Calculated properties

According to HSE03, a (10-11) slab of SrAs2O6 in #193 (7.9 Å slab) has a computed electronic band gap of 4.75 eV.
According to HSE06+D3(BJ), AuF2 in #64 has a volume per atom of 16.2 A^3/atom.
At the r2SCAN level, Co2GdB2 in #139 shows a heat of formation of -0.50 eV per atom.
At the HISS level, a (100) film of LaAg2Zn2 (about 8 Å thick (on the ordered crystal's own axes), with Au for the outermost Ag) shows a WF of 3.58 eV.
According to HSE06, Mg3RuPd2Ge3 in P-62m has a computed electronic band gap of 0.00 eV.
According to r²SCAN+D3(BJ), an isolated sheet of B7N4P3 in #8 (1 layer thick) has a computed electronic band gap of 1.42 eV.
At the LAK level, Ir2TaMg in #123 shows a DOS within ~0.4 eV of EF of 0.477 states/eV per atom.
According to B1WC, ordered Cd0.5Hg0.5Te in #156 has a computed widest gap in the density of states around EF of 0.564 eV and a computed gap between the highest occupied and lowest unoccupied levels of 0.564 eV.